Simulation summary

La-Co-Al compound LaCoAl in P21/c, #14 by r2SCAN meta-GGA → number of electrons in occupied 3p states per Al atom 2.1, occupied Al 3p band centre relative to EF -2.08 eV